First-principles data

F3OW [Cmcm], 2D sheet, 2 layers / MS-PBEl / average DOS within approximately ±0.2 eV of the Fermi level: 0.779 states/eV per atom
AlGaSSe [P3m1], 2D sheet, 2 layers / r²SCAN+D3(BJ) (remark: doubtful) / ionization potential: 5.1 eV
hafnium zirconium nitride HfZr4N [P-1], (110) surface, 7.4 Å film / HSE06 (remark: doubtful: it includes the strain energy of another functional's geometry) / surface formation energy: 2.0 J m-2
hafnium tin selenide HfSn2Se6 [P-31m], 2D sheet, 1 layer / HSE12s / ionization potential: 6.8 eV
W2Mo13 intermetallic [P-1] / MACE-MPA-0 (machine-learned potential) / E_form: 0.0 eV atom⁻¹
CdSn3Zn2O6 [Pm], neutral Zn vacancy (4-fold site), 24-atom cell / HSE06+D3 / computed largest eigenvalue gap in the neighborhood of the Fermi level: 1.240 eV / computed ε(lowest unoccupied) − ε(highest occupied): 1.240 eV
ZrNi2Sn intermetallic [P63/mmc], (10-10) surface, 11.0 Å film / WC / workfunction: 3.3 eV
Pb3SSe3Sn [Cm] / PBEsol (remark: doubtful: it relaxed to a cell whose proportions differ from the given one's by over 8%) / E_form: -0.5 eV atom⁻¹